Calculated properties

vdW-DF-cx run on monoclinic CoNi5 (001) (P2/m, #10), 18.0 Å thick layer finished: calculated band gap = 0.0 eV